{"formula": "In₃La₃Zn₈", "sg": "#12", "case": "Mg dopant on an In site (Mg_In) (8-fold site), 1 in 6", "xc": "r2SCAN", "energy of substitution [eV]": 0.29}
{"formula": "In₂PPt₈", "sg": "#65", "case": "Ga dopant on an In site (Ga_In), 1 in 6", "xc": "r2SCAN+D3(BJ)-ATM", "energy of substitution [eV]": 0.11}
{"formula": "Al₂Ga₃In₂P₇", "sg": "#160", "xc": "WC", "remark": "doubtful: it includes the strain energy of another functional's geometry", "formation energy from the elements [eV per atom]": -0.37}
{"formula": "C₇Hf₄NZr₄", "sg": "#8", "case": "neutral Hf vacancy (V_Hf) (site 3 of 4), 48-atom cell, from the pure elements", "xc": "PBEsol", "defect formation energy [eV]": 9.94}